DFT results

compound  case  functional  remark  result
clean m-ZrO2(-111)  Ge atom (in Cl3Ge; bonded to 3 Cl, and to O of the surface) of reacted GeCl4 (split into Cl3Ge (on O and Zr) and Cl (on Zr)), 0.75 nm⁻² coverage  PBEsol ΔSCF on r²SCAN+rVV10 geometries  not checked against measurements; a 3p hole stands in for the 3d one; other products may be lower  Ge 3d5/2 XPS peak shift in binding energy, referenced to Ge with 4 bonded Cl neighbours in GeCl4 vapour -1.39 eV
Ru(0001), with a quarter layer of O in hcp hollows (2×2)  Ge atom (bonded to 4 Cl) of intact adsorbed GeCl4, coverage 0.99 per nm²  r²SCAN ΔSCF on r²SCAN+rVV10 geometries  not checked against measurements; a 3p hole stands in for the 3d one; at best metastable, as a reacted form is lower  Ge 3d5/2 BE shift from Ge with 4 bonded Cl neighbors in GeCl4 vapor (WF of the adsorbate-free surface added) -2.80 eV; Ge 3d5/2 binding-energy shift excluding final-state relaxation, with the pre-adsorption surface work function added (reference: Ge bonded to 4 Cl in gas-phase GeCl4) 0.47 eV; final-state (FS) term of the Ge 3d5/2 CLS (ref. Ge bound to 4 Cl in GeCl4 gas, adsorbate-free surface WF added) -3.27 eV
gaseous germanium tetrafluoride (GeF4)  Ge atom (bonded to 4 F), isolated molecule  all-electron r²SCAN ΔSCF on r²SCAN+rVV10 geometries  -  Ge 3d5/2 XPS peak shift in binding energy, referenced to Ge with 4 bonded H neighbours in GeH4 vapour 4.27 eV
clean TiN(100)  Ge atom (bonded to 4 Cl) of intact adsorbed GeCl4, 0.86 nm⁻² coverage  r²SCAN ΔSCF on r²SCAN+rVV10 geometries  not checked against measurements; partly dissociated, with a bond stretched by over 18%; a 3p hole stands in for the 3d one  Ge 3d5/2 BE shift from Ge with 4 bonded Cl neighbors in GeCl4 vapor (WF of the adsorbate-free surface added) -5.94 eV; Ge 3d5/2 binding-energy shift excluding final-state relaxation, with the pre-adsorption surface work function added (reference: Ge bonded to 4 Cl in gas-phase GeCl4) -3.10 eV; final-state (FS) term of the Ge 3d5/2 CLS (ref. Ge bound to 4 Cl in GeCl4 gas, adsorbate-free surface WF added) -2.84 eV